First-principles data

tetragonal CaLa₄Zn₅ in P4/mmm was studied in DFT (r2SCAN), where its imaginary part of the interband dielectric function at 3 eV equals 7.1 and its imaginary part of the interband dielectric function at 5 eV equals 5.1. Within r2SCAN+rVV10, monoclinic C₂H₁₂Cl₆N₆Sn in C2/c is found to have an E_f of -0.65 eV atom⁻¹. tetragonal MnNi₁₄As in P4/mmm was studied in DFT (r2SCAN), where its electron occupation of the 3d subshell per manganese atom equals 5.7, its normalized first moment of the occupied Mn 3d projected density of states about E_F equals -2.76 eV, its electron occupation of the 3d subshell per nickel atom equals 8.8, its normalized first moment of the occupied Ni 3d projected density of states about E_F equals -2.30 eV, its electron occupation of the 4s subshell per arsenic atom equals 1.7 and its normalized first moment of the occupied As 4s projected density of states about E_F equals -12.74 eV. rhombohedral Ti₇V₆ in R3̄m was studied in DFT (r2SCAN), where its worst-axis ρ_0λ equals 32.7 ×10⁻¹⁶ Ω m² and its current spin polarisation P equals 23 %. orthorhombic CsNaHfS₃ in Cmcm was studied in r2SCAN+rVV10, where its mean Bader atomic volume of cesium equals 39.0 Å3, its mean Bader atomic volume of sodium equals 9.4 Å3, its mean Bader atomic volume of hafnium equals 13.6 Å3 and its mean Bader atomic volume of sulfur equals 35.5 Å3. RaNi2S4 in P21/m was studied in DFT (r2SCAN), where its electric field gradient (EFG) V_zz at radium nuclei equals 9.37 ×10²¹ V/m² and its Ra quadrupolar asymmetry parameter η_Q equals 0.48. Within r2SCAN+rVV10, orthorhombic Y₃GaS in Cmcm is found to have an E_f of -1.26 eV atom⁻¹. Zr2Cu2Al in Cmmm was studied in DFT (r2SCAN), where its unscreened Drude plasma energy equals 4.11 eV, its minimum unscreened plasma energy over polarizations equals 3.47 eV, its energy of the lowest-lying plasmon equals 15.03 eV, its −Re(ε)/Im(ε) at a wavelength of 633 nm equals 0.15, its fraction of incident sunlight absorbed by an opaque specimen equals 40 % and its light transmittance τ_v of a 10 nm layer equals 26 %. Within r2SCAN+U+rVV10, monoclinic FeGaCl₅ in C2/c is found to have a distance to the convex hull of 20 meV atom⁻¹ and a crystal density of 2.85 g/cm³. tetragonal TaRh₉Sn₂ in P4/mmm was studied in DFT (r2SCAN), where its plasma energy equals 4.24 eV, its rms electron group velocity at E_F equals 4.03 ×10⁵ m/s, its ρ_0 × λ equals 11.5 ×10⁻¹⁶ Ω m², its minimum plasma frequency equals 3.31 eV, its maximum plasma frequency equals 4.63 eV and its ρλ along the most favorable axis equals 9.74 ×10⁻¹⁶ Ω m². trigonal Cr₂N in P3̄1m was studied in DFT (r2SCAN), where its worst-axis ρ_0λ equals 26.4 ×10⁻¹⁶ Ω m². tetragonal In₃IBr₂ in I4/mmm was studied in r2SCAN+rVV10, where its centroid of the occupied Br 4p PDOS (E_VBM = 0) equals -3.57 eV. trigonal SrHgTc₂O₈ in P3̄m1 was studied in r2SCAN+rVV10, where its hole effective mass in the ab plane equals 2.8 m0 and its effective hole mass along the crystallographic c axis equals 4.7 m0. orthorhombic CuSb₂ in Pnnm was studied in DFT (r2SCAN), where its absolute value of eQV_zz/h at the antimony nucleus equals 97.0 MHz and its highest NQR transition frequency for Sb equals 27.5 MHz. Within r2SCAN+U, monoclinic MgCr₂Ge₄O₁₂ in C2 is found to have a Curie temp. of 9.2 K, a mean-field transition temperature T_MF of 15 K, an asymptotic Curie temperature of 15 K, a width of the magnon spectrum of 4.8 meV, a spin-wave stiffness coefficient of 7.3 meV Å² and an exchange stiffness A of 0.08 pJ/m. Within r2SCAN+rVV10, monoclinic KLiZnCl₄ in P2₁/m is found to have a minimum zinc–chlorine bond distance d_min of 2.22 Å, a minimum lithium–chlorine bond distance d_min of 2.38 Å and a minimum potassium–chlorine bond distance d_min of 3.11 Å. hexagonal CePuCl₆ in P6̄ was studied in hybrid DFT (HSE06), where its calculated band gap E_g equals 3.29 eV. Within DFT (r2SCAN), hexagonal HfRuAl in P6̄2m is found to have a reflectance dip wavelength of 700 nm and a reflectivity at the bottom of the spectral dip of 44 %. monoclinic Ba₂In₂Ga in C2/m was studied in DFT (r2SCAN), where its atomic volume equals 35.9 Å³ per atom. tetragonal Sc₅Mg₂Pd₂Ga in P4/mbm was studied in DFT (r2SCAN), where its imaginary part of the interband dielectric function at 3 eV equals 8.9 and its imaginary part of the interband dielectric function at 5 eV equals 10. triclinic MgV₂O₄ in P1̄ was studied in r2SCAN+U, where its ⟨q_Bader⟩(Mg) equals 1.76 e, its ⟨q_Bader⟩(V) equals 1.91 e and its ⟨q_Bader⟩(O) equals -1.39 e. Rh3PdB2 in Pm was studied in DFT (r2SCAN), where its electron occupation of the 4d subshell per rhodium atom equals 8.2, its normalized first moment of the occupied Rh 4d projected density of states about E_F equals -2.69 eV, its electron occupation of the 4d subshell per palladium atom equals 9.1, its normalized first moment of the occupied Pd 4d projected density of states about E_F equals -3.29 eV, its electron occupation of the 2p subshell per boron atom equals 2.3 and its normalized first moment of the occupied B 2p projected density of states about E_F equals -4.43 eV. Within DFT (r2SCAN), rhombohedral Mg₃ZrCu₄ in R3̄m is found to have a minimum magnesium–copper bond distance d_min of 2.70 Å and a minimum zirconium–copper bond distance d_min of 2.71 Å. Within r2SCAN+rVV10, triclinic C₃₀H₂₄MnN₄O₈ in P1̄ is found to have a magnetic polarization J of 0.090 T.